Simulation summary

Calculations on Ta₄NbW₅ (P4/mmm, No. 123) with r2SCAN meta-GGA yield a unscreened plasma energy of free electrons of 7.72 eV, a least unscreened plasma energy over polarisations of 7.33 eV, a plasmonic quality −ε1/ε2 at 633 nm of 0.23, a sunlight absorbed by an opaque piece of 35 %, a daylight through a 10 nm film of 27 % and a width of hyperbolic range of 0.00 eV.